compound & symmetry & system & functional & average lattice thermal conductivity at 300 K from the Boltzmann transport equation with a machine-learned potential [W/(m·K)] & maximum directional lattice thermal conductivity κ_lat at T = 300 K (BTE with MLIP force constants) [W/(m·K)] & phonon thermal conductivity κph in the direction where it is lowest, from the Boltzmann equation with an ML potential at 300 K [W/(m·K)] & κph anisotropy ratio (max/min, 300 K, MLFF + BTE) & mean lattice contribution to the thermal conductivity at 300 K with all elements monoisotopic (Boltzmann equation, machine-learnt potential) [W/(m·K)] & MLIP-BTE average phonon linewidth normalized by frequency at 300 K [%] & measured \\
\hline
orthorhombic zinc germanium dinitride & Pna2₁, #33 & temperature: 300 & Boltzmann equation in PET-MAD, on a structure that the potential relaxed and DFT didn't & 68.33 & 73.13 & 64.08 & 1.14 & 74.51 & 0.71 & - \\
cubic CdS (cadmium(II) sulfide) & F4̄3m, #216 & temperature: 300 & Boltzmann equation in PET-MAD, on a structure that the potential relaxed and DFT didn't & 13.66 & 13.66 & 13.66 & 1.00 & 14.34 & 1.02 & CdS (P63mc): thermal conductivity = 0.2 W/(cm K) (300 K) \\